Compound, Symmetry, System, Functional, Remark, Result
Os (0001)/TiC (001) stack, -, -, r²SCAN+rVV10, -, work of separation 3.69 J/m²; work of adhesion (at most twice the metal's surface energy) 3.69 J/m²; contact angle 89.2 degrees; spacing 1.53 Å
P63/mmc C (0001)/I-42d ZnSiAs2 (110), -, -, r²SCAN+rVV10, -, shortest distance across 3.33 Å; interface dipole -0.303 eV
Fm-3m LaBi(100) on P42/mnm MgF2(100), -, -, r²SCAN+rVV10, this method failed a lab check: work of separation, work of separation 0.763 J/m²
Pt in contact with Ge (110), -, -, DFT (r2SCAN), -, interface energy -2.14 J/m²
Pnma NiGe (011)/Pmmn Cu3Al (100), -, -, r²SCAN+rVV10, -, work of separation 2.36 J/m²; shortest distance across 2.29 Å; contact potential -0.0841 eV
P4/mmm FePt (001)/Pnnm FeAs2 (101), -, -, r²SCAN+rVV10, -, shortest distance across 2.36 Å; interface dipole -0.286 eV
TaC in contact with AlSb (110), -, -, DFT (r2SCAN), -, interface energy 1.53 J/m²
P2/c NiWO4 (120)/F-43m BN (110), -, -, r²SCAN+rVV10, -, work of separation 1.13 J/m²; shortest distance across 1.49 Å; interface dipole -0.563 eV
hexagonal Hf3Ta2Ge3, "P63/mcm, #193", (21-30) surface, r²SCAN+rVV10, -, surface energy 2.6 J/m2
"P-6m2 WC (10-10) on a P-4m2 AlInAs2 (001) [zincblende (100)] substrate, lattice match 3", -, -, r²SCAN+rVV10 with HSE06 band edges, this method failed a lab check: a barrier's change between two metals on one substrate, electron barrier 1.31 eV; hole barrier 0.0888 eV
Pm-3m BaMoO3(110) on P63/mmc PtSn(10-10), -, -, r²SCAN+rVV10, -, work of separation 1.30 J/m²; shortest distance across 2.88 Å; contact potential -0.951 eV
I4/mmm Ba2PbO4(001) on Pm-3m BaZrO3(100), -, -, r²SCAN+rVV10, -, work of separation 2.67 J/m²; shortest distance across 2.08 Å; interface dipole -1.52 eV